Computed values

Task: estimate the ωB97M-V//ωB97X-D3(BJ) result for gaseous AlMe(NHMe)⁻ (anion of: methyl(methylamido)aluminium).
Answer: multiplicity of the electronic ground state 1

Q: What does r2SCAN+rVV10 give for the reaction Ti-O + NH3 → Ti-NH2 + H-O of one molecule with one Ti-O bond in a-TiO$_{2}$ (at one 1.79 Å bond picked for a low product, with the attacked Ti bonded to 5 O, and the leaving O to 2 Ti at an angle of 138° to the bond, with the molecule beside it, before it reacts) (remark: a learned potential made the glass; other bonds change too)?
A: The Ti–O distance (attacked atom to leaving atom) is 1.80 angstrom, the distance between the attacked Ti and the N of the molecule is 2.17 angstrom, the distance between the N of the molecule and the transferred H is 1.02 angstrom and the distance between the leaving O and the transferred H is 3.61 angstrom.

Task: estimate the LAK + Landauer transport result for the Mo-terminated A15 Mo3Si(001) / 4 atomic planes of hcp Ru(0001) / Mo-terminated A15 Mo3Si(001) junction (lowest layer named first, shared in-plane supercell holding 4:15:4 surface cells, peak strain 1.4%, angle between close-packed rows across the lower interface 14°, across the upper 14°) (remark: the same calculation in r2SCAN missed its lab check on sharp joins of pure metals; an idealized interface).
Answer: specific resistance 2.37 fΩ m², ⟨R⟩, average electron reflection probability 66.0 % and area-normalised Landauer conductance, G/A 0.2779 ×10¹⁵ S/m²

Task: estimate the r2SCAN meta-GGA result for Cl_O point defect in a-Al$_{2}$O$_{3}$ sandwiched by Mo(110) contacts (1.8 Å from the terminating plane of the electrode at interface 1, local bonding 1 Al + 3 Mo, density per area 8.9×10¹³ cm⁻²) (remark: one site in one model; includes another atom's leaving its site).
Answer: number of electrons transferred from the defect to the electrode (Bader) 0.30, length of the shortest bond formed by the Cl atom, with Mo 2.39 angstrom and atoms-in-molecules (AIM) net charge on the chlorine atom -0.68 e

Task: estimate the r2SCAN+rVV10 result for one Pd atom on free-standing pristine monolayer h-BN (where it lands).
Answer: Bader effective charge of Pd, positive for electron loss 0.06 e, Hirshfeld moment on Pd 0.00 μB, total magnetic moment 0 μB and r$_{min}$(Pd–N) 2.12 angstrom

Task: estimate the ωB97X-D3(BJ) result for the gas-phase ligand exchange Ir(acac)(CO)2 + AlCl3 → IrCl(CO)2 + Al(acac)Cl2 (acac: acetylacetonate).
Answer: relative entropy ΔS of the singlet TS in step 1 of 2 at 298 K and 1 bar (separated reactants as zero) -180.3 J/(mol K) and change in zero-point energy from the free reactants to the transition state of step 1 of 2 on the singlet surface 2.0 kJ mol⁻¹

Task: estimate the DD-PBE0 result for O_i defect in amorphous In-Ga oxide, cation ratio In:Ga = 1:1 (at a site where it rests at charge 0 as a peroxide ion, with O bonded to Ga at 1.89 Å, In at 2.21 Å, and O bonded to In at 2.15 Å, Ga at 2.27 Å, In at 2.37 Å) (remark: a learned potential made the glass; not checked against measurements, and a related check on crystals missed; a single hole may be bound too weakly; one site in one model).
Answer: acceptor level (0/1−) below E$_{c}$ 1.21 eV, double acceptor level (1−/2−) below E$_{c}$ 1.46 eV, acceptor level (0/1−) above E$_{v}$ 2.30 eV and double acceptor level (1−/2−) above E$_{v}$ 2.05 eV

Task: estimate the r2SCAN+rVV10 result for a surface Ti atom (bonded to 8 Si, and to C of the adsorbate; level with the adsorbate-free surface's top heavy atom) beside reacted octafluorocyclobutane (split into F (on Ti), C4F5 (on Ti) and 2 × F (on Si and Ti)) on clean (001) face of TiSi$_{2}$ in the C54 structure (0.64 nm⁻² coverage) (remark: the thin slab distorts; the surface is metastable, as it has a lower form; other products may be lower).
Answer: shortest Ti-Si bond distance 2.60 angstrom, distance from Ti to its farthest bonded Si neighbor 2.84 angstrom and Ti–C(ads) bond length 2.15 angstrom